DFT results

## O vacancy carrying 2 added H near the interface of an Al₂O₃ layer on As-terminated In₀.₅Ga₀.₅As(001), a-Al₂O₃, 1.0 Å from interface 1 = upper As-terminated In₀.₅Ga₀.₅As(001) surface in contact with Al₂O₃
HSE06 hybrid DFT results
remark: one site in one model
total spin magnetisation in charge state 0: 0.00 Bohr magnetons

## an O vacancy with 2 N in place of 2 O beside it near the interface of amorphous HfO2 on amorphous In2O3, 2.4 Å into the amorphous In2O3 from interface 1
HSE06 hybrid DFT results
remark: one site in one model; the defect moves or rebonds away from this site
total spin magnetisation in charge state +6: 0.00 Bohr magnetons

## nitrogen dangling bond with three Ga neighbours plus an added H atom, near the interface of Si₃N₄ grown on the polar faces of GaN, 1.0 Å from the Si₃N₄/N-face GaN(000-1) interface (interface 2), on the GaN side
HSE06 hybrid DFT results
remark: one site in one model
total spin magnetisation in charge state 0: 0.00 Bohr magnetons

## N on Si's site near the interface of pseudomorphic Si0.75Ge0.25 on Si(001), 2.4 Å into the Si0.75Ge0.25 from interface 1, at a site bonded to 4 Si
HSE06 hybrid DFT results
remark: one site in one model
total spin magnetisation in charge state 0: 1 Bohr magnetons
d(N–Si), shortest bond of the N atom, q = 0: 1.834 Å
IAO atomic charge of N for the defect in charge state 0: -0.95 e
largest Hirshfeld atomic magnetic moment, on Si, in charge state 0: 0.48 Bohr magnetons

## substitutional As on a threefold-coordinated Si site with three C neighbors near the 4H-SiC/SiO₂ interface (polar faces), 0.8 Å deep in 4H-SiC, interface 1, Si-face (0001) 4H-SiC/SiO₂
HSE06 hybrid DFT results
remark: one site in one model
total spin magnetisation in charge state +2: 0.00 Bohr magnetons
d(As–C), shortest bond of the As atom, q = +2: 1.861 Å
IAO atomic charge of As for the defect in charge state +2: 1.21 e

## vacant O site near the boundary between Al₂SiO₅ and GaN(0001), 3.3 Å from interface 1 into the amorphous Al₂SiO₅, Ga-polar (0001) GaN/Al₂SiO₅ interface, site with 2 Al + 1 Si neighbours
HSE06 hybrid DFT results
remark: one site in one model
total spin magnetisation in charge state +1: 1 Bohr magnetons
shortest distance between neighboring atoms across the vacancy, Si-Al, charge state +1: 2.82 Å
largest Hirshfeld atomic magnetic moment, on Si, in charge state +1: 0.41 Bohr magnetons

## O vacancy with added H near the interface of orthorhombic Hf₀.₅Zr₀.₅O₂(100) on amorphous SiO₂, at a depth of 1.8 Å in orthorhombic Hf₀.₅Zr₀.₅O₂, measured from interface 1
HSE06 hybrid DFT results
remark: one site in one model; the passivant doesn't stay bonded at the defect; its depth differs with its charge
total spin magnetisation in charge state +2: 1 Bohr magnetons
d(H–O), shortest bond of the H atom, q = +2: 0.972 Å
IAO atomic charge of H for the defect in charge state +2: 0.41 e
largest Hirshfeld atomic magnetic moment, on Zr, in charge state +2: 0.74 Bohr magnetons

## gallium on the aluminum site near the interface of a-Al₂O₃ on a-In₃GaZn₂O₈, z = 1.2 Å into a-Al₂O₃ (z = 0 at interface 2), bonding neighbors: 4 O
HSE06 hybrid DFT results
remark: one site in one model
total spin magnetisation in charge state 0: 0.00 Bohr magnetons
d(Ga–O), shortest bond of the Ga atom, q = 0: 1.813 Å
IAO atomic charge of Ga for the defect in charge state 0: 1.13 e

## Ga vacancy near the SiO₂/GaN(1-100) interface, d = 1.5 Å from interface 2 into GaN, NN: 4 N
HSE06 hybrid DFT results
remark: one site in one model; the defect moves or rebonds away from this site
total spin magnetisation in charge state +4: 1 Bohr magnetons
shortest N-N distance across the vacancy in charge state +4: 1.10 Å
largest Hirshfeld atomic magnetic moment, on N, in charge state +4: 0.73 Bohr magnetons

## an O vacancy near the interface of amorphous SiO2 on β-Ga2O3(010), 1.5 Å into the amorphous SiO2 from interface 1, at a site bonded to 2 Si
HSE06 hybrid DFT results
remark: one site in one model
total spin magnetisation in charge state +2: 0.00 Bohr magnetons
shortest Si-Si distance across the vacancy in charge state +2: 4.72 Å

## one NO molecule on free-standing 1L h-BN with a double-ring V10 pore, its 8 pore-edge atoms each carrying one H, the relaxed defect's two sides differ, and one is called the upper, in its physisorption well on the way out below
RPBE-D3(0) on r2SCAN+rVV10 geometries results
total spin moment M_s: 1 Bohr magnetons

## Mo_Si near the interface of monolayer MoS₂ capped with amorphous SiO₂, z = 6.9 Å into a-SiO₂ (z = 0 at interface 2), bonding neighbors: 4 O
HSE06+D3(BJ) results
remark: one site in one model
total spin magnetisation in charge state 0: 2 Bohr magnetons
d(Mo–O), shortest bond of the Mo atom, q = 0: 1.870 Å
IAO atomic charge of Mo for the defect in charge state 0: 1.64 e
largest Hirshfeld atomic magnetic moment, on Mo, in charge state 0: 1.59 Bohr magnetons